Calculations on barium lanthanum sulfide (Ba2LaS3) (space group C2/m) with r2SCAN+rVV10 yield a bare plasma frequency ωpl of 3.28 eV, a √⟨v_F²⟩ of 6.28 ×10⁵ m/s, an interconnect figure of merit ρλ of 29.2 ×10⁻¹⁶ Ω m², a ħω_p,min of 3.08 eV, a maximum Drude plasma frequency of 3.40 eV and an electrical resistivity times electron mean free path (ρ·λ) for transport along the best axis of 27.3 ×10⁻¹⁶ Ω m².
With r2SCAN meta-GGA, we obtain for CaGaAl (space group P-6m2) a bare plasma frequency ωpl of 5.31 eV, a √⟨v_F²⟩ of 7.77 ×10⁵ m/s, an interconnect figure of merit ρλ of 14.0 ×10⁻¹⁶ Ω m², a ħω_p,min of 4.04 eV, a maximum Drude plasma frequency of 7.20 eV and an electrical resistivity times electron mean free path (ρ·λ) for transport along the best axis of 8.10 ×10⁻¹⁶ Ω m².
With r2SCAN meta-GGA, we obtain for La4Pt3Ag intermetallic (space group Pmm2) a bare plasma frequency ωpl of 4.47 eV, a √⟨v_F²⟩ of 5.06 ×10⁵ m/s, an interconnect figure of merit ρλ of 13.1 ×10⁻¹⁶ Ω m², a ħω_p,min of 3.56 eV, a maximum Drude plasma frequency of 5.30 eV and an electrical resistivity times electron mean free path (ρ·λ) for transport along the best axis of 9.41 ×10⁻¹⁶ Ω m².
With r2SCAN meta-GGA, we obtain for Zn2GaAl3 intermetallic (space group P6_3/mmc) a bare plasma frequency ωpl of 8.33 eV, a √⟨v_F²⟩ of 11.9 ×10⁵ m/s, an interconnect figure of merit ρλ of 9.19 ×10⁻¹⁶ Ω m², a ħω_p,min of 8.13 eV, a maximum Drude plasma frequency of 8.43 eV and an electrical resistivity times electron mean free path (ρ·λ) for transport along the best axis of 8.59 ×10⁻¹⁶ Ω m².
Calculations on lanthanum nickel palladium germanide (LaNiPdGe2) (space group P4/nmm) with r2SCAN meta-GGA yield a bare plasma frequency ωpl of 4.33 eV, a √⟨v_F²⟩ of 4.78 ×10⁵ m/s, an interconnect figure of merit ρλ of 13.0 ×10⁻¹⁶ Ω m², a ħω_p,min of 3.02 eV, a maximum Drude plasma frequency of 4.86 eV and an electrical resistivity times electron mean free path (ρ·λ) for transport along the best axis of 10.6 ×10⁻¹⁶ Ω m².
Calculations on Zn5Ga6Al intermetallic (space group C2/m) with r2SCAN meta-GGA yield a bare plasma frequency ωpl of 9.51 eV, a √⟨v_F²⟩ of 14.2 ×10⁵ m/s, an interconnect figure of merit ρλ of 8.18 ×10⁻¹⁶ Ω m², a ħω_p,min of 7.49 eV, a maximum Drude plasma frequency of 10.41 eV and an electrical resistivity times electron mean free path (ρ·λ) for transport along the best axis of 6.96 ×10⁻¹⁶ Ω m².
With r2SCAN meta-GGA, we obtain for lanthanum indium germanide (La2In3Ge2) (space group C2/m) a bare plasma frequency ωpl of 4.00 eV, a √⟨v_F²⟩ of 6.50 ×10⁵ m/s, an interconnect figure of merit ρλ of 21.2 ×10⁻¹⁶ Ω m², a ħω_p,min of 3.56 eV, a maximum Drude plasma frequency of 4.40 eV and an electrical resistivity times electron mean free path (ρ·λ) for transport along the best axis of 17.5 ×10⁻¹⁶ Ω m².
Calculations on Sc6Sn2ON (space group Fm-3m) with r2SCAN meta-GGA yield a bare plasma frequency ωpl of 3.47 eV, a √⟨v_F²⟩ of 3.31 ×10⁵ m/s and an interconnect figure of merit ρλ of 14.3 ×10⁻¹⁶ Ω m².
Calculations on Pd5Te (space group C2/m) with r2SCAN meta-GGA yield a bare plasma frequency ωpl of 3.41 eV, a √⟨v_F²⟩ of 3.70 ×10⁵ m/s, an interconnect figure of merit ρλ of 16.9 ×10⁻¹⁶ Ω m², a ħω_p,min of 2.85 eV, a maximum Drude plasma frequency of 3.81 eV and an electrical resistivity times electron mean free path (ρ·λ) for transport along the best axis of 13.9 ×10⁻¹⁶ Ω m².
With r2SCAN+rVV10, we obtain for Sb16Te3 (space group R-3m) a bare plasma frequency ωpl of 1.45 eV, a √⟨v_F²⟩ of 5.76 ×10⁵ m/s, an interconnect figure of merit ρλ of 148 ×10⁻¹⁶ Ω m², a ħω_p,min of 1.11 eV, a maximum Drude plasma frequency of 1.59 eV and an electrical resistivity times electron mean free path (ρ·λ) for transport along the best axis of 125 ×10⁻¹⁶ Ω m².
Calculations on ScMgHf intermetallic (space group P4/nmm) with r2SCAN meta-GGA yield a bare plasma frequency ωpl of 3.17 eV, a √⟨v_F²⟩ of 3.61 ×10⁵ m/s, an interconnect figure of merit ρλ of 19.1 ×10⁻¹⁶ Ω m², a ħω_p,min of 1.80 eV, a maximum Drude plasma frequency of 3.67 eV and an electrical resistivity times electron mean free path (ρ·λ) for transport along the best axis of 14.1 ×10⁻¹⁶ Ω m².
With r2SCAN+rVV10, we obtain for calcium lanthanum indium telluride (CaLa2In3Te6) (space group C2/m) a bare plasma frequency ωpl of 1.73 eV, a √⟨v_F²⟩ of 3.07 ×10⁵ m/s, an interconnect figure of merit ρλ of 54.2 ×10⁻¹⁶ Ω m², a ħω_p,min of 1.52 eV, a maximum Drude plasma frequency of 1.85 eV and an electrical resistivity times electron mean free path (ρ·λ) for transport along the best axis of 47.5 ×10⁻¹⁶ Ω m².
Calculations on scandium iridium silicide (Sc3IrSi3) (space group Pnma) with r2SCAN meta-GGA yield a bare plasma frequency ωpl of 1.65 eV, a √⟨v_F²⟩ of 1.85 ×10⁵ m/s, an interconnect figure of merit ρλ of 39.1 ×10⁻¹⁶ Ω m², a ħω_p,min of 1.61 eV, a maximum Drude plasma frequency of 1.72 eV and an electrical resistivity times electron mean free path (ρ·λ) for transport along the best axis of 38.0 ×10⁻¹⁶ Ω m².
With r2SCAN meta-GGA, we obtain for lanthanum manganese zirconium nitride (LaMnZr2N4) (space group Cmcm) a bare plasma frequency ωpl of 2.12 eV, a √⟨v_F²⟩ of 3.02 ×10⁵ m/s, an interconnect figure of merit ρλ of 37.1 ×10⁻¹⁶ Ω m², a ħω_p,min of 1.46 eV, a maximum Drude plasma frequency of 3.00 eV and an electrical resistivity times electron mean free path (ρ·λ) for transport along the best axis of 21.9 ×10⁻¹⁶ Ω m².
Calculations on Y3Pt7Ag2 (space group R-3m) with r2SCAN meta-GGA yield a bare plasma frequency ωpl of 2.94 eV, a √⟨v_F²⟩ of 3.32 ×10⁵ m/s, an interconnect figure of merit ρλ of 20.1 ×10⁻¹⁶ Ω m², a ħω_p,min of 2.77 eV, a maximum Drude plasma frequency of 3.03 eV and an electrical resistivity times electron mean free path (ρ·λ) for transport along the best axis of 19.0 ×10⁻¹⁶ Ω m².
Calculations on ytterbium manganese silicide (YbMn2Si2) (space group I4/mmm) with r2SCAN meta-GGA yield a bare plasma frequency ωpl of 1.88 eV, a √⟨v_F²⟩ of 2.04 ×10⁵ m/s, an interconnect figure of merit ρλ of 29.3 ×10⁻¹⁶ Ω m², a ħω_p,min of 1.84 eV, a maximum Drude plasma frequency of 1.91 eV and an electrical resistivity times electron mean free path (ρ·λ) for transport along the best axis of 28.9 ×10⁻¹⁶ Ω m².
With r2SCAN meta-GGA, we obtain for TlMnSeF2 (space group P4/mmm) a bare plasma frequency ωpl of 5.16 eV, a √⟨v_F²⟩ of 9.51 ×10⁵ m/s, an interconnect figure of merit ρλ of 19.1 ×10⁻¹⁶ Ω m², a ħω_p,min of 0.16 eV, a maximum Drude plasma frequency of 6.32 eV and an electrical resistivity times electron mean free path (ρ·λ) for transport along the best axis of 12.7 ×10⁻¹⁶ Ω m².
Calculations on HfTiPdCu intermetallic (space group P4mm) with r2SCAN meta-GGA yield a bare plasma frequency ωpl of 4.15 eV, a √⟨v_F²⟩ of 4.43 ×10⁵ m/s, an interconnect figure of merit ρλ of 13.1 ×10⁻¹⁶ Ω m², a ħω_p,min of 3.94 eV, a maximum Drude plasma frequency of 4.25 eV and an electrical resistivity times electron mean free path (ρ·λ) for transport along the best axis of 12.6 ×10⁻¹⁶ Ω m².
Calculations on hafnium palladium phosphide (Hf3Pd4P3) (space group Pnma) with r2SCAN meta-GGA yield a bare plasma frequency ωpl of 1.88 eV, a √⟨v_F²⟩ of 2.24 ×10⁵ m/s, an interconnect figure of merit ρλ of 34.1 ×10⁻¹⁶ Ω m², a ħω_p,min of 1.61 eV, a maximum Drude plasma frequency of 2.03 eV and an electrical resistivity times electron mean free path (ρ·λ) for transport along the best axis of 28.1 ×10⁻¹⁶ Ω m².
With r2SCAN meta-GGA, we obtain for Heusler YPd2In a bare plasma frequency ωpl of 6.00 eV, a √⟨v_F²⟩ of 7.40 ×10⁵ m/s and an interconnect figure of merit ρλ of 10.4 ×10⁻¹⁶ Ω m².
Calculations on yttrium palladium germanide (Y3Pd2Ge4) (space group C2/m) with r2SCAN meta-GGA yield a bare plasma frequency ωpl of 3.09 eV, a √⟨v_F²⟩ of 4.81 ×10⁵ m/s, an interconnect figure of merit ρλ of 25.8 ×10⁻¹⁶ Ω m², a ħω_p,min of 2.01 eV, a maximum Drude plasma frequency of 3.72 eV and an electrical resistivity times electron mean free path (ρ·λ) for transport along the best axis of 18.7 ×10⁻¹⁶ Ω m².
With r2SCAN meta-GGA, we obtain for yttrium copper germanide (YCu2Ge2) (space group I4/mmm) a bare plasma frequency ωpl of 4.73 eV, a √⟨v_F²⟩ of 8.01 ×10⁵ m/s, an interconnect figure of merit ρλ of 18.4 ×10⁻¹⁶ Ω m², a ħω_p,min of 4.39 eV, a maximum Drude plasma frequency of 4.89 eV and an electrical resistivity times electron mean free path (ρ·λ) for transport along the best axis of 18.0 ×10⁻¹⁶ Ω m².
Calculations on tantalum niobium selenide (Ta2NbSe6) (space group C2/m) with r2SCAN+rVV10 yield a bare plasma frequency ωpl of 2.61 eV, a √⟨v_F²⟩ of 3.81 ×10⁵ m/s, an interconnect figure of merit ρλ of 29.3 ×10⁻¹⁶ Ω m², a ħω_p,min of 1.12 eV, a maximum Drude plasma frequency of 4.04 eV and an electrical resistivity times electron mean free path (ρ·λ) for transport along the best axis of 13.0 ×10⁻¹⁶ Ω m².
Calculations on Hf3Pd4 (space group R-3) with r2SCAN meta-GGA yield a bare plasma frequency ωpl of 2.94 eV, a √⟨v_F²⟩ of 3.22 ×10⁵ m/s, an interconnect figure of merit ρλ of 19.6 ×10⁻¹⁶ Ω m², a ħω_p,min of 2.63 eV, a maximum Drude plasma frequency of 3.47 eV and an electrical resistivity times electron mean free path (ρ·λ) for transport along the best axis of 14.5 ×10⁻¹⁶ Ω m².
Calculations on HfZr2Rh intermetallic (space group P4/mmm) with r2SCAN meta-GGA yield a bare plasma frequency ωpl of 4.07 eV, a √⟨v_F²⟩ of 3.49 ×10⁵ m/s, an interconnect figure of merit ρλ of 11.1 ×10⁻¹⁶ Ω m², a ħω_p,min of 3.80 eV, a maximum Drude plasma frequency of 4.20 eV and an electrical resistivity times electron mean free path (ρ·λ) for transport along the best axis of 10.6 ×10⁻¹⁶ Ω m².
With r2SCAN meta-GGA, we obtain for Cu2TiSn intermetallic (space group P6_3/mmc) a bare plasma frequency ωpl of 1.96 eV, a √⟨v_F²⟩ of 2.70 ×10⁵ m/s, an interconnect figure of merit ρλ of 37.3 ×10⁻¹⁶ Ω m², a ħω_p,min of 1.86 eV, a maximum Drude plasma frequency of 2.13 eV and an electrical resistivity times electron mean free path (ρ·λ) for transport along the best axis of 30.8 ×10⁻¹⁶ Ω m².
With r2SCAN meta-GGA, we obtain for Sc3CS2 (space group Immm) a bare plasma frequency ωpl of 4.04 eV, a √⟨v_F²⟩ of 6.02 ×10⁵ m/s, an interconnect figure of merit ρλ of 18.7 ×10⁻¹⁶ Ω m², a ħω_p,min of 3.64 eV, a maximum Drude plasma frequency of 4.61 eV and an electrical resistivity times electron mean free path (ρ·λ) for transport along the best axis of 15.3 ×10⁻¹⁶ Ω m².
Calculations on MgRhGa4 intermetallic (space group Pmma) with r2SCAN meta-GGA yield a bare plasma frequency ωpl of 4.38 eV, a √⟨v_F²⟩ of 7.56 ×10⁵ m/s, an interconnect figure of merit ρλ of 21.2 ×10⁻¹⁶ Ω m², a ħω_p,min of 3.71 eV, a maximum Drude plasma frequency of 5.16 eV and an electrical resistivity times electron mean free path (ρ·λ) for transport along the best axis of 15.6 ×10⁻¹⁶ Ω m².
With r2SCAN+rVV10, we obtain for Y4AlTeSe2 (space group P2/m) a bare plasma frequency ωpl of 3.38 eV, a √⟨v_F²⟩ of 5.49 ×10⁵ m/s, an interconnect figure of merit ρλ of 25.4 ×10⁻¹⁶ Ω m², a ħω_p,min of 2.93 eV, a maximum Drude plasma frequency of 3.80 eV and an electrical resistivity times electron mean free path (ρ·λ) for transport along the best axis of 21.9 ×10⁻¹⁶ Ω m².
Calculations on Sr2Cu3InSn4 intermetallic (space group P-4m2) with r2SCAN meta-GGA yield a bare plasma frequency ωpl of 4.42 eV, a √⟨v_F²⟩ of 7.64 ×10⁵ m/s, an interconnect figure of merit ρλ of 20.5 ×10⁻¹⁶ Ω m², a ħω_p,min of 2.19 eV, a maximum Drude plasma frequency of 5.19 eV and an electrical resistivity times electron mean free path (ρ·λ) for transport along the best axis of 15.3 ×10⁻¹⁶ Ω m².
Calculations on strontium cobalt boride (SrCo3B2) (space group P6/mmm) with r2SCAN meta-GGA yield a bare plasma frequency ωpl of 3.20 eV, a √⟨v_F²⟩ of 3.69 ×10⁵ m/s, an interconnect figure of merit ρλ of 19.3 ×10⁻¹⁶ Ω m², a ħω_p,min of 3.03 eV, a maximum Drude plasma frequency of 3.52 eV and an electrical resistivity times electron mean free path (ρ·λ) for transport along the best axis of 16.3 ×10⁻¹⁶ Ω m².
With r2SCAN+rVV10, we obtain for barium silver selenide (BaAgSe2) (space group P4/mmm) a bare plasma frequency ωpl of 4.00 eV, a √⟨v_F²⟩ of 7.80 ×10⁵ m/s, an interconnect figure of merit ρλ of 27.1 ×10⁻¹⁶ Ω m², a ħω_p,min of 0.45 eV, a maximum Drude plasma frequency of 4.89 eV and an electrical resistivity times electron mean free path (ρ·λ) for transport along the best axis of 18.3 ×10⁻¹⁶ Ω m².